Q: What does r2SCAN+rVV10 give for the band of the O-H stretch of weakly hydrogen-bonded OH bonded to Si (the higher in wavenumber of 2 such; 2 modes per cell) at the reacting site before the step O-H* + Si(nPr)(OMe)3 → O-Si(OMe)3* + C3H8 on α-cristobalite SiO2(101) with 4.9 single silanols per nm² (1.6 nm² cell) (remark: not checked against measurements)?
A: The IR band intensity per simulation cell (electric field along the surface normal) is 7.2 km/mol.